Calculated properties

Within PBEsol, ZnSnAsSb(11-20) (space group R3m) (6.4 Å thin film) is found to have a surface formation energy of 0.6 J m⁻².
Within SevenNet-l3i5 (machine-learned potential), Ga<sub>2</sub>AsSb(11-20) (space group P3m1) (8.4 Å thin film) is found to have a surface formation energy of 0.4 J m⁻².
YSc<sub>4</sub>N<sub>5</sub>(010) (space group Immm) (4.6 Å thin film) was studied in PET-OMAD-S (machine-learned potential), where its surface formation energy equals 1.2 J m⁻².
Within PET-OMat-S (machine-learned potential), the (11-20) surface of Al5PAs4 (space group R3m) (6.0 Å film) is found to have a surface formation energy of 0.8 J m⁻².
NiCu(11-20) (space group P-6m2) (8.6 Å thin film) was studied in PET-OMat-S (machine-learned potential), where its surface formation energy equals 2.1 J m⁻².
MnGaSn(100) (space group P4/nmm) (4.0 Å thin film) was studied in MACE-MPA-0 (machine-learned potential), where its surface formation energy equals 0.8 J m⁻².
Within SevenNet-0 (machine-learned potential), the (0 1 0) face of InGaAl2N4 (space group Cm, #8) (slab thickness = 8.1 Å) is found to have a surface formation energy of 1.5 J m⁻².
ZrTiS<sub>4</sub>(010) (space group P2<sub>1</sub>/m) (3.7 Å thin film) was studied in PBE (remark: doubtful: it includes the strain energy of another functional's geometry), where its surface formation energy equals 0.2 J m⁻².
alpha-PbO2-type stannic oxide(001) (space group Pbcn) (10.6 Å thin film) was studied in PW91 (remark: doubtful: it includes the strain energy of another functional's geometry), where its surface formation energy equals 1.4 J m⁻².
Within PBEsol, tetragonal scheelite bismuth orthovanadate(001) (11.6 Å thin film) is found to have a surface formation energy of 0.4 J m⁻².
Within PBEsol, calcium chloride(110) (space group Fm-3m) (11.7 Å thin film) is found to have a surface formation energy of 0.3 J m⁻².
Within PET-OMat-S (machine-learned potential), NbMnN(110) (space group I4<sub>1</sub>md) (4.5 Å thin film) is found to have a surface formation energy of 1.7 J m⁻².
Within rigid-ion Morse (force field), the (001) surface of SnGeO4 (space group I41/a) (8.0 Å film) is found to have a surface formation energy of 1.0 J m⁻².
Within RPBE, PtCu<sub>2</sub>(110) (space group Immm) (10.9 Å thin film) (remark: doubtful: it includes the strain energy of another functional's geometry) is found to have a surface formation energy of 1.1 J m⁻².
Within SevenNet-l3i5 (machine-learned potential), the (11-20) surface of GaAlNP (space group P3m1) (5.2 Å film) is found to have a surface formation energy of 0.6 J m⁻².
Within optB88-vdW, the (001) surface of Ru2Rh (space group Cmcm) (4.3 Å film) (remark: doubtful: it includes the strain energy of another functional's geometry) is found to have a surface formation energy of 2.6 J m⁻².